We ran PBEsol on HSE06 geometries on the complex formed by beryllium incorporated on the gallium sublattice and arsenic incorporated on the nitrogen sublattice in α-gallium(III) nitride (charge 0, spin 1/2, about Cs symmetry, nucleus: Ga with 3 N at 1.92 to 1.94 Å and 1 As at 2.30 Å, 2.3 Å from the atom with the most spin, mean of 2 alike) (remark: the isotropic part lacks core polarization) and found that its isotropic hyperfine parameter a(⁶⁹Ga) is -20.6 MHz and its ⁶⁹Ga anisotropic hyperfine parameter b (A∥ = a + 2b) is 4.93 MHz.